1. TiZr2S2Se4 (C2/m): rVV10 calculated minimum direct band gap 0.185 eV
2. ordered Mg0.5Hg0.5Te (Pmn21, no. 31), at a pressure of 1 GPa: HSE calculated minimum direct band gap 1.407 eV
3. Al2Ga3N6Tl (P3m1, no. 156): r²SCAN calculated minimum direct band gap 0.321 eV
4. Bi2SiO5 (Cmc21), -0.5% biaxial strain in the (100) plane: HSE calculated minimum direct band gap 4.087 eV
5. Ag2GaBSSe3 (P1), +1% biaxial strain in the (001) plane: HSE calculated minimum direct band gap 2.171 eV
6. GeO3Zn (Amm2, no. 38): GW (G0W0 from r²SCAN) calculated minimum direct band gap 4.095 eV
7. SeTe2 (R3m, no. 160), (0001) plane strained biaxially by -3%, remaining dimensions unchanged: r²SCAN0 calculated minimum direct band gap 1.711 eV
8. Ga2GeO6Zn (R3, no. 146): HISS+SOC calculated minimum direct band gap 5.871 eV, shear modulus (VRH average) 93.75 GPa, Hill Young's modulus E_H 248.6 GPa, C11 423.0 GPa, C12 200.7 GPa, C13 132.3 GPa